formula & space group & case & functional & atomic volume [Å³/atom] \\
\hline
Ga3PdPt2LaCa2 & Amm2, no. 38 & - & r2SCAN+SOC & 20 \\
GaIn3N3As & P3m1 & - & WC & 17 \\
Ba3Ag2Sb4 & C2/m & - & HISS+SOC & 33 \\
Sn3PdP4 & Pmm2, no. 25 & - & GGA-PBEsol & 24 \\
Mo2Ir & Cmcm & - & MACE-MPA-0 (machine-learned potential) & 15 \\
CdCaOS & P63mc, no. 186 & - & PET-MAD-S 1.6+D3(BJ) (machine-learned potential) & 19 \\
Al2Ga3As5 & I-4m2, no. 119 & (001) plane strained biaxially by -2% & GGA-PBEsol & 22 \\
MoVF6 & I4/mmm, no. 139 & - & GGA-PBEsol & 16 \\